Simulation summary

[HSE06 on r2SCAN geometries] amorphous InGaZnO_x (In/Ga/Zn molar ratio 2/1/3), In atom (bonded to 6 O at 2.08 to 2.40 Å), defect-free quenched configuration #6 (remark: such values missed their lab check, which had only other elements; a learned potential made the glass): ¹¹⁵In C_Q = 189 MHz